r²SCAN+SOC gives YTaGe in #129 a volume of 21.1 Å³/atom.
PET-OMat-S+D3(BJ) (machine-learned potential) gives HgZnSe2 in #8 (at p = 4 GPa) a volume of 24.2 Å³/atom.
PET-OMat-S (machine-learned potential) gives ZnGaSn in #69 (remark: doubtful: it relaxed to a cell whose proportions differ from the given one's by over 8%) a volume of 21.3 Å³/atom.
r²SCAN gives NaLiCl2 in #38 a volume of 23.7 Å³/atom.
GGA-PBEsol gives NaScBi2O6 in R3 (+1.5% biaxial strain in the (0001) plane) a volume of 14.2 Å³/atom.
LDA predicts that BeC2 in #136 has a volume of 9.0 Å³/atom.
PET-OMat-S (machine-learned potential) gives Hf2MoIn in #123 (at p = 6 GPa) a volume of 19.4 Å³/atom.
MACE-MPA-0+D3(BJ) (machine-learned potential) gives LaAuOS in Cmme a volume of 18.5 Å³/atom.